First-principles data

HSE06 predicts that Cd2Mg3HgZn2S8 (C2) (remark: doubtful: it includes the strain energy of another functional's geometry) has an alloy formation enthalpy from the C2 parent compounds CdHg2ZnS4 and CdMg2ZnS4 of -0.164 meV/atom.